{"compound": "the gas-phase reaction Hf(NMe2)4(AsH3) → Hf(NMe2)4 + AsH3", "method": "ωB97M-V//PBE0-D3(BJ)", "remark": "not checked against measurements; a ligand is only loosely held", "BDE at 298 K [kJ mol⁻¹]": 14.8, "ΔG_rxn at 298 K and 1 bar [kJ mol⁻¹]": -25, "ΔG_rxn at 500 K and 1 bar [kJ mol⁻¹]": -54, "ΔG_rxn at 700 K and 1 bar [kJ mol⁻¹]": -83}
{"compound": "aqueous conversion of [Bi(NH3)(H2O)7]³⁺ (dodecahedral, singlet) to [Bi(NH3)(H2O)6]³⁺ (pentagonal bipyramidal, singlet)", "system": "balanced with H2O(l)", "method": "ωB97M-V/SMD//B3LYP-D4 with no outer waters", "remark": "not checked against measurements", "standard Gibbs free energy change at 25 °C [kJ mol⁻¹]": 5.6}
{"compound": "Al(C₂H₅)₃I* + Cu* → Al(C₂H₅)₂I* + Cu(C₂H₅)* on Al-terminated θ-CuAl₂(001)", "method": "harmonic transition-state theory on RPBE//rev-vdW-DF2", "remark": "the surface itself rearranges; the saddle is only one stage's, and another may be higher; DFT didn't follow the whole path; further bonds break past the saddle", "log10 of the forward reaction rate per site in s⁻¹ at unit coverages and 200 °C": 5.7, "log10 of the forward reaction rate per site in s⁻¹ at unit coverages and 300 °C": 6.9, "log10 of the forward reaction rate per site in s⁻¹ at unit coverages and 400 °C": 7.8}
{"compound": "bare RuAl (110) substrate", "system": "C atom (bonded to H, 2 C and Ru, and to Ru of the surface; one of 2 alike) of intact adsorbed RuCp2, surface coverage 1.00 nm⁻²", "method": "r2SCAN ΔSCF on r2SCAN+rVV10 geometries", "remark": "its lab check passed, but had no case like this; at best metastable, as a reacted form is lower", "Fermi-referenced C 1s XPS binding energy calibrated to a single measured peak [eV]": 284.87}
{"compound": "cadmium-doped zinc blende ZnO, 41.7 at.% on the cation sublattice", "system": "unstressed, disorder represented by a single Zn₂₈Cd₂₀O₄₈ quasirandom cell", "method": "HSE06 on r2SCAN+rVV10 geometries", "remark": "this method missed its lab check", "computed band gap (counting any defect levels) [eV]": 1.61}
{"compound": "non-crystalline In–Ga–Zn oxide with [In]:[Ga]:[Zn] = 1:1:2", "system": "In atom (bonded to 6 O at 2.06 to 2.30 Å), quenched sample no. 1, free of defects", "method": "LAK on r2SCAN geometries", "remark": "such values missed their lab check, which had only other elements; a learned potential made the glass; the sign means little, as η is near 1", "¹¹⁵In C_Q [MHz]": 182}
{"compound": "isolated neutral N–Se atom pair", "system": "lowest electronic state found, positive when Se carries the partial positive charge", "method": "scalar-relativistic r2SCAN", "dipole moment at R = 0.9 Å [D]": 0.52, "dipole moment at R = 1 Å [D]": 1.06, "dipole moment at R = 1.1 Å [D]": 1.49, "dipole moment at R = 1.2 Å [D]": 1.82, "dipole moment at R = 1.3 Å [D]": 2.03, "dipole moment at R = 1.4 Å [D]": 2.14}
{"compound": "amorphous In-Ga-Zn oxide (In:Ga:Zn = 1:3:6)", "system": "Zn atom (bonded to 4 O at 1.92 to 2.17 Å), defect-free, quenched sample 3", "method": "HSE06 on r2SCAN geometries", "remark": "such values missed their lab check; a learned potential made the glass", "⁶⁷Zn quadrupolar coupling constant C_Q [MHz]": 30.4}
{"compound": "aqueous [Zn(C2H4NO2)(H2O)4]⁺", "system": "octahedral, singlet, ligand bound by 1 amine N and 1 carboxyl O; ligand, in any protonation state: glycinate", "method": "B3LYP-D4/C-PCM with 12 explicit outer waters", "mean coordination bond length ⟨Zn–O(carboxyl)⟩ [Å]": 2.124, "mean Zn–N_amine distance [Å]": 2.141, "average zinc–water bond length [Å]": 2.162, "number of hydrogen bonds donated to outer-sphere water molecules": 9, "number of solute–outer water hydrogen bonds with the solute as acceptor": 5}
{"compound": "the gas-phase reaction CH3NC(CH3)NCO → CH3NC(CH3)N + CO", "method": "rev-vdW-DF2//PBE0-D3(BJ)", "remark": "not checked against measurements; a species has a lower, rearranged form", "ΔH_rxn at 298 K [kJ mol⁻¹]": 343.2}
{"compound": "glassy InGaZnO₄", "system": "Ga atom (neighbours O at 1.82, 1.88 and 1.88 Å; nearest metal Zn at 2.84 Å; 1.64 Å from the defect) with the most spin in its sphere at an O vacancy (charge +1; the missing O was bonded to 1 Ga and 3 Zn; nearest metals Ga at 1.6 Å, Zn at 2.0 Å, Zn at 2.7 Å, Zn at 2.8 Å and Ga at 3.6 Å)", "method": "HSE06 on r2SCAN geometries", "remark": "a learned potential made the glass; this form is never the stable one in HSE06", "spin-up minus spin-down s-electron count in the atomic PAW sphere [electrons]": 0.107, "spin-up minus spin-down p occupancy of the atom's PAW sphere [electrons]": 0.132, "d contribution to the atomic spin moment inside the PAW sphere [electrons]": 0.005}
{"compound": "amorphous SiO₂ surface with OH at an areal density of 4.1 nm⁻²", "system": "C atom (in CH3; bonded to 3 H, and to Si of the surface) of reacted AlMe2(OiPr) (split into C4H10AlO (on O) and CH3 (on Si)), surface coverage 0.69 nm⁻²", "method": "PBEsol ΔSCF on r2SCAN+rVV10 geometries", "remark": "not checked against measurements; one small patch, and a learned potential made the glass; the surface is metastable, as it has a lower form; other products may be lower", "chemical shift of the carbon 1s binding energy relative to carbon bound to 3 H and Al in dimethylaluminium isopropoxide vapour [eV]": 0.49}
{"compound": "slab model of the monoclinic ZrO₂ (100) surface (P21/c, free-standing, 6 cation layers)", "system": "2×1 lateral cell, bare surfaces", "method": "r2SCAN on r2SCAN+rVV10 geometries", "remark": "not checked against measurements", "E_surf (mean of both faces) [J m-2]": 1.73, "energy difference E − E_m (m: bulk monoclinic P21/c phase) [meV per cation]": 498.7, "absolute electrostatic potential energy difference between the vacuum regions on either side of the slab [eV]": 0.00}
{"compound": "clean Cu(111) surface", "system": "(cyclopentadienyl)tris(dimethylamido)hafnium adsorbed on a full inhibitor layer of aniline (bound by aniline → C6H6N* + ½ H2; 5.4 per nm²), 1.48 nm² periodic slab, gas held at 10 Pa", "method": "transition-state theory on r2SCAN+rVV10", "remark": "not checked against measurements; with estimated vibrations", "log10 of the equilibrium fractional coverage of the molecular (non-dissociated) precursor state at 250 °C, ignoring its reactions": -10.0}
{"compound": "RhCl(OH)⁻ + Cl dissociation channel of electron attachment to an isolated RhCl₂(OH) molecule", "method": "PBE0-D3(BJ)//ωB97X-D3(BJ)", "remark": "not checked against measurements; a ground state's spin is unsure", "thermodynamic threshold energy at 0 K [eV]": -0.13}
{"compound": "H atom transfer from adsorbed SiH₂F to the Si-terminated CoSi₂(111) surface, leaving SiHF*", "method": "harmonic transition-state theory on optB88-vdW//rev-vdW-DF2", "remark": "the same calculation in rev-vdW-DF2 missed its lab check on barriers", "log10 of the forward rate constant in s⁻¹ at 200 °C": 10.3, "log10 of the forward rate constant in s⁻¹ at 300 °C": 10.7, "log10 of the forward rate constant in s⁻¹ at 400 °C": 10.9, "log10 of the reverse rate constant in s⁻¹ at 300 °C, per site at unit coverages": 8.4}
{"compound": "3C-silicon carbide", "space_group": "#216", "system": "Ca on the C site, 1E20 defects/cm3, defect charge +3 e, 1 unpaired e⁻, Ca relaxed away from the ideal site, free-carrier scattering not included", "method": "PBEsol (partly with r2SCAN force constants) + T-matrix and Boltzmann transport", "remark": "the same calculation in r2SCAN missed its lab check on dopants that give free carriers; the defect's scattering is probably a little low; leaves out scattering by the defect's spin or reorientation; from a small supercell, whose images affect the defect strongly", "average phonon-defect scattering rate at 2 THz due to force-constant changes only [ns⁻¹]": 0.77, "average phonon-defect scattering rate at 3 THz due to force-constant changes only [ns⁻¹]": 8.3, "average phonon-defect scattering rate at 4 THz due to force-constant changes only [ns⁻¹]": 220, "average phonon-defect scattering rate at 6 THz due to force-constant changes only [ns⁻¹]": 150, "average phonon-defect scattering rate at 8 THz due to force-constant changes only [ns⁻¹]": 200, "average phonon-defect scattering rate at 12 THz due to force-constant changes only [ns⁻¹]": 180}
{"compound": "SiF₂CH₃ on the Si-terminated (101̄2) surface of TaSi₂", "method": "rev-vdW-DF2", "q_ads (Bader) [e]": -0.07, "adsorption-induced work function change at a coverage of one adsorbate per 1.53 nm² [eV]": -0.10, "upper end of the adsorbate's harmonic vibrational spectrum [cm⁻¹]": 3032}
{"compound": "rhombohedral barium titanate", "system": "As on the Ti site", "method": "r2SCAN with HSE06 band edges", "remark": "this method missed its lab check", "highest stable defect charge state [e]": 1, "lowest stable charge state q [e]": -1}
{"compound": "splitting of Rh(PF₃)₄* into Rh(PF₃)₃* + PF₃* on the mixed aluminum/rhodium-terminated RhAl(110) surface", "method": "optB88-vdW//rev-vdW-DF2", "remark": "this method puts whole depositions too far uphill", "reaction energy relative to isolated adsorbed species, without coadsorbate interactions [eV]": -1.87}
{"compound": "a-InZnO (In:Zn = 1:3)", "system": "Zn atom (bonded to 4 O; 2.62 Å from the defect) at interstitial H (charge +1; as a hydroxyl; nearest metals Zn at 2.5 Å, Zn at 2.5 Å, Zn at 2.5 Å, Zn at 2.6 Å and Zn at 2.7 Å)", "method": "HSE06 on r2SCAN geometries", "remark": "such values missed their lab check; a learned potential made the glass; the sign means little, as η is near 1", "⁶⁷Zn quadrupolar coupling constant C_Q [MHz]": 18.6}
{"compound": "polar orthorhombic (Pca21) ZrO2 with Y on 6.25% of the cation sites, Ga on 6.25% of the cation sites and compensating vacancies on 3.12% of the O sites", "system": "stress-free, one quasi-random Zr28Y2Ga2O62 cell", "method": "r2SCAN+rVV10", "ECN of Y": 6.8, "mean interatomic distance from Y to its bonded neighbors [Å]": 2.282, "ECN of Zr": 6.5, "mean interatomic distance from Zr to its bonded neighbors [Å]": 2.136, "ECN of Ga": 5.0, "mean interatomic distance from Ga to its bonded neighbors [Å]": 1.968}
{"compound": "thermal ALD of Rh on the Rh(111) surface from alternating pulses of [RhCl(CO)₂]2 and H₂O", "system": "doses: 10 Pa for 2 s then 100 Pa for 10 s, with 5 s purges", "method": "a mean-field microkinetic model on optB88-vdW//rev-vdW-DF2 (worse than guessing on published processes)", "remark": "this model missed its lab check; the model has no sink for the precursor's carbon, so any that stays limits growth; unlimited, CVD-like growth from an endless supply of gas", "net growth per cycle (GPC) of Rh at 300 °C [atoms/nm²]": 7.9, "net growth per cycle (GPC) of Rh at 400 °C [atoms/nm²]": 200}
{"compound": "single H2O inserted into amorphous In-Ga-Zn oxide (1:1:4 cation ratio) as an intact molecule or an OH pair", "system": "at a site beside a void where it rests at charge 0 as two hydroxyls, with O bonded to Zn at 1.97 Å, Zn at 1.98 Å, Zn at 2.00 Å, and O bonded to Zn at 1.88 Å, Zn at 2.10 Å, Ga at 2.14 Å, Fermi level at the conduction band minimum, against water vapour", "method": "HSE06 (relaxed in HSE06)", "remark": "a learned potential made the glass; not checked against measurements, and a related check on crystals missed; without dispersion; one site in one model; the glass itself moved as HSE06 relaxed it", "energy required to form the defect in charge state 0 [eV]": -0.98}